Simulation summary

Formula; Case; Functional; Remark; log10 of the rate constant from the adsorbed state in s⁻¹ at 250 °C
amorphous HfO2 with 6.7 OH per nm²; "reaction O-H* + Hf(NMe2)4 → O-Hf(NMe2)3* + HNMe2 (Hf(NMe2)4 = tetrakis(dimethylamido)hafnium) at a full inhibitor layer of 1-octanethiol (bound by OctSH + OH* → C8H17S* + H2O; 4.2 per nm²), less one molecule per cell,, 1.19 nm² cell, gas at 10 Pa"; transition-state theory on optB88-vdW//r²SCAN+rVV10; "not checked against measurements; an unconfirmed saddle; one patch of a glass that a learned potential made; with estimated vibrations"; -6.0